First-principles data

We ran r2SCAN+rVV10 on Rb2In2As2O (C2/m) and found that its square root of the a-axis mean-square displacement of As at 298 K is 0.114 angstrom, its rms displacement u_rms of As along [010] at T = 298 K is 0.102 angstrom, its square root of the c-axis mean-square displacement (MSD) of As at 298 K is 0.112 angstrom, its square root of the a-axis mean-square displacement of O at 298 K is 0.093 angstrom, its rms displacement u_rms of O along [010] at T = 298 K is 0.167 angstrom and its square root of the c-axis mean-square displacement (MSD) of O at 298 K is 0.167 angstrom. We ran DFT-r2SCAN on La6TaO12 (R-3) and found that its rms vibrational amplitude of lanthanum along a single axis at T = 0 K is 0.034 angstrom, its rms vibrational amplitude of tantalum along a single axis at T = 0 K is 0.029 angstrom and its rms vibrational amplitude of oxygen along a single axis at T = 0 K is 0.061 angstrom.